Calculated properties

compound; symmetry; functional; result
barium hexafluorosilicate; Fm-3m; LDA; "shear modulus (Hill average) 18.66 GPa; Young's modulus (Hill average) 50.44 GPa; elastic constant C11 144.1 GPa; elastic constant C12 12.71 GPa; elastic constant C44 5.06 GPa"
marcasite FeTe2; Pnnm; r2SCAN; "shear modulus (Hill average) 80.29 GPa; Young's modulus (Hill average) 189.1 GPa; Poisson's ratio (Hill average) 0.178; longitudinal speed of sound in a polycrystal 5.016 km/s; transverse speed of sound in a polycrystal 3.140 km/s"